Calculated properties

formula; symmetry; theory; remark; result
Y2ZnO4; Fd-3m, no. 227; MACE-MPA-0 (machine-learned potential); -; "VRH shear modulus G 58.78 GPa; Hill Young's modulus EH 152.8 GPa; elastic tensor component C11 196.8 GPa; elastic tensor component C12 92.20 GPa; elastic tensor component C44 63.55 GPa; νH 0.300"
Ga2IrRuLu; I-4m2, no. 119; PET-OMat-S (machine-learned potential); -; "VRH shear modulus G 22.43 GPa; Hill Young's modulus EH 63.64 GPa; elastic tensor component C11 186.1 GPa; elastic tensor component C12 98.05 GPa; elastic tensor component C13 104.3 GPa; elastic tensor component C33 186.1 GPa"
Ti4CuAlN2; P-6m2; DFT (PBEsol); doubtful: two programs disagree under PBEsol; "VRH shear modulus G 63.45 GPa; Hill Young's modulus EH 169.0 GPa; νH 0.332; aggregate compressional wave velocity VP 6.995 km s⁻¹; transverse wave speed cT in a polycrystalline solid 3.511 km s⁻¹; θD from elastic constants 505.1 K"
SnCaAg2Cl6; R3, no. 146; PET-MAD-S 1.6 (machine-learned potential); -; "VRH shear modulus G 6.75 GPa; Hill Young's modulus EH 18.98 GPa; elastic tensor component C11 43.74 GPa; elastic tensor component C12 31.24 GPa; elastic tensor component C13 29.60 GPa; elastic tensor component C33 38.01 GPa"
ordered Mo0.75W0.25O3; P1, no. 1; HSE06 hybrid DFT; -; "VRH shear modulus G 29.07 GPa; Hill Young's modulus EH 72.24 GPa; ω_max(Γ) of the simulation cell 1085 cm^-1; energy of mixing ΔE_mix (reference states: WO3 and MoO3, both in space group P21/c) 3.417 meV/atom; νH 0.242; aggregate compressional wave velocity VP 4.131 km s⁻¹"
AuCoPd2; P4/mmm, no. 123; EAM (force field); -; "VRH shear modulus G 48.24 GPa; Hill Young's modulus EH 133.1 GPa; elastic tensor component C11 267.3 GPa; elastic tensor component C12 128.9 GPa; elastic tensor component C13 166.8 GPa; elastic tensor component C33 204.4 GPa"
ordered Ga0.2Al0.8As; I-4m2, no. 119; PET-OMAD-S+D3(BJ) (machine-learned potential); -; "VRH shear modulus G 36.72 GPa; Hill Young's modulus EH 94.08 GPa; νH 0.281; estimated Vickers hardness (empirical correlation) 5.544 GPa; aggregate compressional wave velocity VP 5.404 km s⁻¹; transverse wave speed cT in a polycrystalline solid 2.982 km s⁻¹"
Zn2CdS3; I-4m2, no. 119; PET-OMAD-S (machine-learned potential); -; "VRH shear modulus G 26.94 GPa; Hill Young's modulus EH 71.60 GPa; elastic tensor component C11 112.9 GPa; elastic tensor component C12 35.34 GPa; elastic tensor component C13 59.27 GPa; elastic tensor component C33 94.55 GPa"